Simulation summary

r²SCAN+rVV10 run on CrTa3S6 (P6322) finished: formation enthalpy = -1.28 eV per atom
r²SCAN+D4 run on Si2Se (Cmcm) finished: bulk elastic modulus = 37 GPa
an optimally tuned hybrid with spin-orbit coupling run on In₂Ga₃As₃S₃ (Pmm2) finished: theoretical VBM–CBM gap = 1.98 eV
r²SCAN+rVV10 run on As16S17 (P1) finished: theoretical VBM–CBM gap = 1.80 eV